First-principles data

Within r²SCAN, a Zn atom (bonded to 4 O; to 5 O without the defect; 2.42 Å from the defect) at an O vacancy holding two H (charge 0; as two H on metals; the missing O was bonded to 2 In and 2 Zn; nearest metals Zn at 2.1 Å, In at 2.2 Å, Zn at 2.6 Å, In at 3.2 Å and Ga at 3.4 Å) in amorphous InGaZnO4 of low density (5.24 g/cm³) (remark: such values missed their lab check; a learned potential made the glass; includes a lasting rearrangement of the glass) is found to have a ⁶⁷Zn quadrupolar coupling constant C_Q of 34.1 MHz and a quadrupole asymmetry parameter η of 0.24.
A Zn atom (bonded to 4 O at 1.90 to 2.47 Å) in amorphous In-Ga-Zn-O (In:Ga:Zn = 5:1:3) (undefected host, quenched structure no. 2) was studied in r²SCAN (remark: such values missed their lab check; a learned potential made the glass), where its ⁶⁷Zn quadrupolar coupling constant C_Q equals 40.6 MHz and its quadrupole asymmetry parameter η equals 0.45.
Within r²SCAN, a Zn atom (bonded to 3 O; to 4 O without the defect; 2.56 Å from the defect) at an O vacancy (charge 0; the missing O was bonded to 1 In and 3 Zn; nearest metals In at 1.9 Å, Zn at 2.0 Å, Zn at 2.5 Å, Zn at 2.6 Å and Zn at 3.3 Å) in In-Zn-O in the amorphous phase (In:Zn at. ratio 1:2) (remark: such values missed their lab check; a learned potential made the glass; the structure isn't a minimum in HSE06; includes a lasting rearrangement of the glass) is found to have a ⁶⁷Zn quadrupolar coupling constant C_Q of 55.7 MHz and a quadrupole asymmetry parameter η of 0.01.
A Zn atom (bonded to 4 O; 3.23 Å from the defect) at an O vacancy holding one H (charge -1; as H on metal; the missing O was bonded to 2 In and 1 Ga; nearest metals Ga at 1.8 Å, In at 1.8 Å, In at 2.0 Å, Ga at 3.2 Å and Ga at 3.2 Å) in amorphous In-Ga-Zn oxide (In:Ga:Zn = 1:3:2) was studied in LAK on r2SCAN geometries (remark: such values missed their lab check; a learned potential made the glass; it may ionize in a larger cell; metals trap two of the electrons, and in HSE06 such forms are almost never as stable as charge +1), where its ⁶⁷Zn quadrupolar coupling constant C_Q equals 24.2 MHz.
A Zn atom (bonded to 4 O; 3.81 Å from the defect) at interstitial H (charge -1; as a hydroxyl; nearest metals Zn at 2.5 Å, In at 2.5 Å, Zn at 2.6 Å, Zn at 2.6 Å and In at 2.7 Å) in amorphous In-Ga-Zn oxide (In:Ga:Zn = 1:1:4) was studied in r²SCAN (remark: such values missed their lab check; a learned potential made the glass; it may ionize in a larger cell; metals trap two of the electrons, and in HSE06 such forms are almost never as stable as charge +1; includes a lasting rearrangement of the glass), where its ⁶⁷Zn quadrupolar coupling constant C_Q equals -25.1 MHz and its quadrupole asymmetry parameter η equals 0.47.
A Zn atom (bonded to 5 O at 1.98 to 2.47 Å) in In-Zn-O in the amorphous phase (In:Zn at. ratio 1:3) (undefected host, quenched structure no. 3) was studied in LAK on r2SCAN geometries (remark: such values missed their lab check; a learned potential made the glass), where its ⁶⁷Zn quadrupolar coupling constant C_Q equals 18.1 MHz.
Within r²SCAN, a Zn atom (bonded to 4 O; to 5 O without the defect; 3.66 Å from the defect) at interstitial H (charge +1; as a hydroxyl; nearest metals Zn at 2.2 Å, Zn at 2.5 Å, In at 2.6 Å, In at 2.7 Å and Ga at 2.9 Å) in amorphous In-Ga-Zn-O (In:Ga:Zn = 5:1:6) (remark: such values missed their lab check; a learned potential made the glass) is found to have a ⁶⁷Zn quadrupolar coupling constant C_Q of 22.2 MHz and a quadrupole asymmetry parameter η of 0.64.
A Zn atom (bonded to 5 O; 2.58 Å from the defect) at an O vacancy (charge 0; the missing O was bonded to 1 Ga and 2 Zn; nearest metals Zn at 1.6 Å, Ga at 1.6 Å, Zn at 2.2 Å, Zn at 2.6 Å and Ga at 3.3 Å) in amorphous In-Ga-Zn oxide (In:Ga:Zn = 1:3:6) was studied in HSE06 on r2SCAN geometries (remark: such values missed their lab check; a learned potential made the glass), where its ⁶⁷Zn quadrupolar coupling constant C_Q equals 17.9 MHz.
Within r²SCAN, a Zn atom (bonded to 4 O; to 5 O without the defect; 2.33 Å from the defect) at an O vacancy holding one H (charge -1; as H on metal; the missing O was bonded to 1 In, 1 Ga and 2 Zn; nearest metals Zn at 2.0 Å, Ga at 2.0 Å, In at 2.1 Å, Zn at 2.3 Å and Zn at 3.4 Å) in amorphous In-Ga-Zn oxide (In:Ga:Zn = 1:1:2) (remark: such values missed their lab check; a learned potential made the glass; it may ionize in a larger cell; metals trap two of the electrons, and in HSE06 such forms are almost never as stable as charge +1) is found to have a ⁶⁷Zn quadrupolar coupling constant C_Q of 23.2 MHz and a quadrupole asymmetry parameter η of 0.52.